## thallium nickel sulfide (TlNi2S3) [#166]
r²SCAN shifted to the HSE06 gap results
n_∞: 3.65
ε_inf: 13.3
index of refraction at 589 nm: 4.36
double refraction at long wavelengths: 0.518
birefringence at 589 nm: 0.090
absorption threshold for vertical transitions at α = 1 μm⁻¹: 1.35 eV

## CaGeSe2 [#123]
r²SCAN shifted to the HSE06 gap results
n_∞: 4.05
ε_inf: 16.4
index of refraction at 589 nm: 5.19
double refraction at long wavelengths: 0.192
birefringence at 589 nm: 0.787
absorption threshold for vertical transitions at α = 1 μm⁻¹: 0.95 eV

## sodium lanthanum plutonium sulfide (Na3La2PuS6) [#12]
r²SCAN+rVV10 shifted to the HSE06 gap results
n_∞: 2.15
ε_inf: 4.60
index of refraction at 589 nm: 2.23
double refraction at long wavelengths: 0.145
birefringence at 589 nm: 0.175
absorption threshold for vertical transitions at α = 1 μm⁻¹: 2.91 eV

## CoIn2GeO6 [#146]
r²SCAN+U shifted to the HSE06 gap results
n_∞: 2.01
ε_inf: 4.05
index of refraction at 589 nm: 2.06
double refraction at long wavelengths: 0.053
birefringence at 589 nm: 0.058
absorption threshold for vertical transitions at α = 1 μm⁻¹: 3.59 eV

## ordered Zr0.5Ti0.5O2 [#14]
r²SCAN shifted to the HSE06 gap results
n_∞: 2.25
ε_inf: 5.07
index of refraction at 589 nm: 2.33
double refraction at long wavelengths: 0.138
birefringence at 589 nm: 0.145
reciprocal dispersive power: 21
expt.: Zr0.5Ti0.5O2 (Pbcn): refractive index = 2.2 (film, at 500 nm)

## yttrium indium sulfide (YIn3S6) [#11]
r²SCAN shifted to the HSE06 gap results
n_∞: 2.71
ε_inf: 7.35
index of refraction at 589 nm: 2.99
double refraction at long wavelengths: 0.082
birefringence at 589 nm: 0.187
absorption threshold for vertical transitions at α = 1 μm⁻¹: 2.30 eV

## LiBaAlBi2 intermetallic [#119]
r²SCAN+rVV10 shifted to the HSE06 gap results
n_∞: 4.15
ε_inf: 17.2
index of refraction at 589 nm: 4.02
double refraction at long wavelengths: 0.651
birefringence at 589 nm: 0.135
absorption threshold for vertical transitions at α = 1 μm⁻¹: 0.39 eV

## tetragonal ZrO2
r²SCAN shifted to the HSE06 gap results
n_∞: 2.16
ε_inf: 4.66
index of refraction at 589 nm: 2.20
double refraction at long wavelengths: 0.102
birefringence at 589 nm: 0.111
reciprocal dispersive power: 40
expt.: electronic permittivity = 4.9 (tetragonal, average over directions); ZrO2 (baddeleyite, P21/c): size of the birefringence = 0.07 (greatest minus least index); ZrO2 (tetragonal, P42/nmc): refractive index = 2.05 (film, visible region, approximate)

## molybdenum oxide (Mo4O11) [#1]
r²SCAN+U shifted to the HSE06 gap results
n_∞: 2.94
ε_inf: 8.66
index of refraction at 589 nm: 1.74
double refraction at long wavelengths: 0.488
birefringence at 589 nm: 0.415
absorption threshold for vertical transitions at α = 1 μm⁻¹: 0.78 eV

## Cs2CdBr2F2 [#139]
r²SCAN+rVV10 shifted to the HSE06 gap results
n_∞: 1.72
ε_inf: 2.96
index of refraction at 589 nm: 1.75
double refraction at long wavelengths: 0.083
birefringence at 589 nm: 0.094
reciprocal dispersive power: 40

## strontium aluminum niobium oxide (SrAlNbO5) [#15]
r²SCAN shifted to the HSE06 gap results
n_∞: 1.94
ε_inf: 3.78
index of refraction at 589 nm: 1.99
double refraction at long wavelengths: 0.044
birefringence at 589 nm: 0.056
reciprocal dispersive power: 29

## C6H12CuN4OS2 [Cc]
r²SCAN+rVV10 shifted to the HSE06 gap results
n_∞: 1.70
ε_inf: 2.91
index of refraction at 589 nm: 1.74
double refraction at long wavelengths: 0.168
birefringence at 589 nm: 0.187
reciprocal dispersive power: 31